Al2SeY2 (space group R-3m), at the lattice parameters of Y2Ga2Se by DFT-PBEsol -> product of resistivity and electron mean free path along the c direction 30.29 10⁻¹⁶ Ω m²